DFT results

When Au on the Zn site (next to 8 Mg and 4 Zn) in ordered Mg0.625Zn0.375 in C2/m, no. 12 (1 in every 12 substituted) is calculated with TM (remark: doubtful: it includes the strain energy of another functional's geometry), the substitution energy is -1.05 eV.
We ran MACE-MPA-0 (machine-learned potential) on Mo substituting for Ag in Ag2HgSnSe4 in Pmn21 (1 in 8) and found that its substitution energy is 1.33 eV.
We ran DFT (PBEsol) on Pb on the Na site (site 2 of 2) in Na2TaBiO6 in R3, no. 146 (1 in every 8 substituted) and found that its substitution energy is 1.00 eV.
We ran r2SCAN+D3(BJ) on Se substituting for S (site 3 of 4) in Ca2GeS4 in P21 (1 in 16) and found that its substitution energy is 0.40 eV.
When Zn on the Al site (next to 6 Al and 8 Ru) in Ru3PtAl4 in Pmmm, no. 47 (1 in every 16 substituted) is calculated with PET-MAD-S 1.6 (machine-learned potential), the substitution energy is 1.68 eV.
We ran MACE-MPA-0+D3(BJ) (machine-learned potential) on Sn on the In site (site 4 of 6) in ordered In0.75Ga0.25Se0.5S0.5 in P3m1, no. 156 (1 in every 18 substituted) and found that its substitution energy is 0.38 eV.
We ran DFT-LDA on Hg on the Zn site in hexagonal ZnTiO3 (1 in every 8 substituted) (remark: doubtful: it includes the strain energy of another functional's geometry) and found that its substitution energy is 3.08 eV.
When W on the Ta site in Ba2CoTaO6 in Fm-3m, no. 225 (1 in every 4 substituted) is calculated with DFT (r2SCAN), the substitution energy is 1.71 eV.